{"formula": "a-InGaZnO (In:Ga:Zn = 2:3:1)", "case": "O atom (bonded to 1 In, 1 Ga and 1 Zn; 3.77 Å from the defect) at an O vacancy (charge +2; the missing O was bonded to 2 In, 1 Ga and 1 Zn; nearest metals In at 2.3 Å, Zn at 2.3 Å, In at 2.9 Å, Ga at 2.9 Å and Ga at 3.4 Å)", "xc": "LAK on r²SCAN geometries", "remark": "such values missed their lab check; a learned potential made the glass; the sign means little, as η is near 1", "nuclear quadrupole coupling constant C_Q of ¹⁷O [MHz]": 3.28}
{"formula": "silanol-terminated SiO2(101) in the α-cristobalite structure, αOH = 4.9 OH/nm² (single silanols only)", "case": "reaction O-Fe(C5H5)* + H2O → O-Fe(OH)* + CpH (co-reactant's ligand exchange; following O-H* + FeCp2 → O-Fe(C5H5)* + CpH; the grafted Fe is bonded to one O and one OH of the surface), slab model with a 1.63 nm² lateral cell", "xc": "ωB97M-V//r²SCAN+rVV10", "remark": "not checked against measurements", "adsorption energy before reaction, E(adsorbed) − E(separated) [eV]": -0.78, "reaction energy from separated reactants to separated products [eV]": 0.55, "reaction energy from separated reactants to separated products, best site found [eV]": 0.18, "energy of the adsorbed products relative to the separated reactants, before desorption [eV]": -0.15, "desorption energy of the gaseous product [eV]": 0.70}
{"formula": "the reaction Cu(P(CH3)3)* → Cu* + P(CH3)3* on Al/Cu-terminated η2-CuAl(001) (axes b < c < a)", "xc": "harmonic transition-state theory on optB88-vdW//rev-vdW-DF2", "remark": "the same calculation in rev-vdW-DF2 missed its lab check on barriers", "log10 k_fwd (s⁻¹) at 200 °C": 4.4, "log10 k_fwd (s⁻¹) at 300 °C": 5.8, "log10 k_fwd (s⁻¹) at 400 °C": 6.8, "log10 of the backward rate constant in site⁻¹ s⁻¹ at 300 °C and unit coverages": 8.2}
{"formula": "RuOF4* → RuF4* + O* on Ru(0001) precovered with 23.6 B/nm²", "case": "slab area 1.02 × 10⁻¹⁴ cm² per cell", "xc": "harmonic transition-state theory on RPBE//rev-vdW-DF2", "remark": "the layer has a lower arrangement that the search missed; the surface itself rearranges; the layer rearranges into a higher form than its reference, and a lower one may exist; the search may have missed a lower arrangement of the layer; may be too fast, as any rise to the separated fragments isn't counted; further bonds break past the saddle", "log10 of the reactive sticking coefficient at 300 °C": 0.0}
{"formula": "InN (indium nitride)", "case": "silver incorporated on the indium sublattice, chemical potentials referenced to the elemental phases", "xc": "rev-vdW-DF2 with HSE06 band edges", "remark": "an unsure finite-size correction; not checked against measurements", "formation energy with the Fermi level at midgap [eV]": 3.98, "q minimizing the formation energy E_f(q) at EF = Eg/2 above the VBM [e]": 2}
{"formula": "reaction Ir(MeCp)(chd)* → Ir(MeCp)* + chd* on Ir(111) precovered with 5.6 NH per nm²", "case": "1.61 nm² cell, chd: 1,3-cyclohexadiene", "xc": "harmonic transition-state theory on r²SCAN+rVV10//rev-vdW-DF2", "remark": "the same calculation in rev-vdW-DF2 missed its lab check on clean surfaces' barriers; the layer has a lower arrangement that the search missed; the search may have missed a lower arrangement of the layer; a lower path, on which other bonds change too, may exist; DFT didn't follow the whole path; may be too fast, as any rise to the separated fragments isn't counted", "log10 k_fwd (s⁻¹) at 200 °C": -6.9, "log10 k_fwd (s⁻¹) at 300 °C": -3.3, "log10 k_fwd (s⁻¹) at 400 °C": -0.8, "common logarithm of the reaction probability per surface collision from the gas phase at 300 °C, layer blocking not included": -11.0}
{"formula": "otherwise H-covered Ge0.875Sn0.125(001)-2×1, strained to the lattice of Ge (−1.9%)", "case": "reaction Si2H6(g) → SiH3* + SiH3* (dissociative adsorption) at the two atoms of one dimer (bare Ge and bare Ge), 2.56 nm² cell", "xc": "r²SCAN+rVV10", "remark": "this method missed its lab check on barriers; one random arrangement of the alloy", "transition-state energy relative to the adsorbed state [eV]": 0.38, "apparent barrier referenced to separated reactants [eV]": -0.05, "energy barrier of the reverse step [eV]": 1.96, "overall energy barrier (largest rise from any state to a later one) [eV]": 0.38}
{"formula": "gas-phase dissociation IrCp(CO)(thf)⁺ → Ir(CO)(thf) + Cp⁺", "case": "thf: tetrahydrofuran", "xc": "ωB97M-V//ωB97X-D3(BJ)", "remark": "not checked against measurements", "energy change on dissociation at 0 K [eV]": 5.38}
{"formula": "V_N–2F complex near the HfO2/GaN(0001) interface", "case": "depth 1.5 Å in the GaN, Ga-polar (0001) face against HfO2, interface 1", "xc": "r2SCAN", "remark": "one site in one model; a metastable level in HSE06; the same calculation in HSE06 missed its lab check", "trap energy ET − EV for the 0/-1 transition, with respect to the GaN valence band [eV]": 2.25}
{"formula": "a Si vacancy with added 4 H near the interface of Si3N4 on Si(001)", "case": "3.8 Å into the Si from interface 1", "xc": "HSE06", "remark": "one site in one model; a metastable level; this method missed its lab check", "thermodynamic transition level ε(+2/+1) relative to the Si valence band maximum [eV]": 0.00}
{"formula": "pre-reaction complex of the gas-phase protolysis Ti(NH2)3F + NH3 → Ti(NH2)4 + HF", "case": "multiplicity: singlet", "xc": "ωB97M-V//ωB97X-D3(BJ)", "remark": "not checked against measurements", "H_rel (298 K, separated reactants as zero) [kJ/mol]": -37.1}
{"formula": "HCOO adsorbed on Mo(110) precovered with 1.7 C6H6 per nm²", "case": "1.75 nm² cell", "xc": "rev-vdW-DF2", "remark": "this method missed its lab check on clean surfaces; the clean surface's cell may differ in width", "E_ads − E_ads(clean surface), positive if weaker [eV]": -0.04}
{"formula": "indium zinc oxide (amorphous, 1 In per 5 Zn)", "case": "O atom (bonded to 2 In and 2 Zn at 1.90 to 2.28 Å), defect-free quenched configuration #3", "xc": "HSE06 on r²SCAN geometries", "remark": "such values missed their lab check; a learned potential made the glass", "nuclear quadrupole coupling constant C_Q of ¹⁷O [MHz]": -2.73}
{"formula": "monoclinic ZrO2", "sg": "P21/c", "case": "Cd on Zr's site, charge -1, spin 1/2, about C1 symmetry, nucleus: Zr with 7 O at 2.10 to 2.17 Å, 2.1 Å from the atom with the most spin", "xc": "HSE06", "remark": "this charge is never the stable one; the isotropic part lacks core polarization", "axial hyperfine parameter b of ⁹¹Zr (defined by A∥ = a + 2b) [MHz]": -0.43}
{"formula": "sapphire (aluminum oxide)", "case": "calcium incorporated on the aluminum sublattice, charge +1, spin 1, about C1 symmetry, nucleus: Al with 6 O at 1.80 to 2.12 Å, 2.12 Å from the atom with the most spin", "xc": "DD-PBE0 on HSE06 geometries", "e²qQ/h of ²⁷Al [MHz]": -6.69, "spin density integrated over the atom's Voronoi cell [electrons]": -0.008}
{"formula": "the reaction H2O* → OH* + H* on Al/Cu-terminated θ-CuAl2(101)", "xc": "optB88-vdW//rev-vdW-DF2", "remark": "not checked against measurements", "reaction energy for separately adsorbed reactants and products [eV]": -0.96}
{"formula": "free-standing (101) slab of tetragonal (P42/nmc) Hf0.5Zr0.5O2 with 6 cation layers", "case": "indexed on a 3.6 × 3.6 × 5.2 Å cell, Hf and Zr in alternate planes, with 2 H2O taken up on each face, doped with 1 Ti for Hf per 45 Å² cell, dopants in the middle layers", "xc": "r²SCAN on r²SCAN+rVV10 geometries", "remark": "not checked against measurements; the doped film is only metastable; sensitive to the arrangement of H; its sign can depend on which middle layer the dopants took", "doping-induced change in the work function difference between faces (initially higher vacuum-level face minus initially lower) [eV]": -0.02}
{"formula": "TiSi", "sg": "Pnma", "case": "Zn migration by the vacancy mechanism, on Si's site, paired with a vacancy of Si, axes b < c < a", "xc": "r2SCAN", "remark": "this method missed its lab check", "extrinsic diffusion activation energy (fixed vacancy concentration) [eV]": 3.05}
{"formula": "indium zinc oxide (amorphous, 5 In per 1 Zn)", "case": "O atom (bonded to 3 In; 2.91 Å from the defect) at an O vacancy with one H 4.1 Å away (charge +1; as H on metal; the missing O was bonded to 4 In; the metals nearest to the vacant site are In at 2.2 Å, In at 2.3 Å, In at 2.5 Å, In at 2.7 Å and Zn at 2.9 Å)", "xc": "r2SCAN", "remark": "not checked against measurements; a learned potential made the glass; without the cell's charged background, about 0.2 eV higher per unit of positive charge; with the core hole its sign may differ", "ΔEB(O 1s, initial state) with respect to the pristine-film O average [eV]": -0.54, "initial-state O 1s core-level binding energy shift relative to the same atom in the defect-free structure [eV]": 0.01}
{"formula": "regular Si-Ge bond near the interface of SiO2 on Ge(001)", "case": "0.2 Å into the amorphous SiO2 from interface 2, total charge 0, reaction: Si-Ge + H2O → Si-OH + H-Ge", "xc": "r2SCAN", "remark": "one path at one site in one model; not checked against measurements", "energy of the initial state with respect to the neutral site plus free H2O [eV]": -0.21, "transition-state energy relative to the isolated neutral site and gas-phase H2O [eV]": 0.74, "EFS relative to neutral site + H2O(g) [eV]": -0.27}
{"formula": "Sb at an Ta site in a-TaC", "case": "average over sites", "xc": "r2SCAN", "remark": "a learned potential made the glass", "QB(Sb) [e]": 0.30, "QTAIM atomic volume of Sb [Å^3]": 19.5, "magnetic moment of the antimony atom, m(Sb) [μB]": 0, "shortest interatomic distance from Sb [Å]": 2.43}
{"formula": "Cu at the Σ3 (111)[1-10] symmetric tilt grain boundary of bcc Ta", "case": "0.76 nm² per solute atom", "xc": "r2SCAN", "remark": "only its sign was checked against measurements; the host has moments that may be an artifact", "solute-induced change in the work of separation per solute atom in the Rice-Wang model, lowest-energy site on either fracture surface (negative = embrittling) [eV]": 0.02, "ΔW_sep per unit area with the solute on its preferred fracture surface, at the most stable site [J/m^2]": 0.00}
{"formula": "Au (gold)", "sg": "Fm-3m, cubic", "case": "substitutional Pt solute on the Au site at a coherent (111) twin boundary", "xc": "r²SCAN (VASP)", "remark": "not checked against measurements", "segregation energy at the site closest to the fault plane (negative = bound) [eV]": 0.037, "segregation energy at the lowest-energy site near the fault (negative = bound) [eV]": 0.023}
{"formula": "IrO2 (iridium oxide)", "sg": "P42/mnm, tetragonal", "case": "platinum interstitial", "xc": "PBEsol on r²SCAN geometries", "remark": "not checked against measurements", "solution energy of Pt relative to bulk Pt [eV]": 6.35}